DFT results

ScIn2AlO6 (R3)
functional: GGA-PBE
shear modulus (Hill average): 72.90 GPa
Young's modulus (Hill average): 191.4 GPa
elastic constant C11: 299.1 GPa
elastic constant C12: 149.4 GPa
elastic constant C13: 103.4 GPa

Ba2CaNb3O9 (Cmmm)
functional: GGA-PBEsol
longest distance from Ba to its first shell of neighbours: 2.927 Å

CoFePt6 (I4/mmm)
functional: MACE-MPA-0 (machine-learned potential)
formation energy: -0.13 eV/atom

ordered GaTe0.5S0.5 (P4/mmm), P = 2 GPa
functional: GGA-PBEsol
volume: 20.6 Å³/atom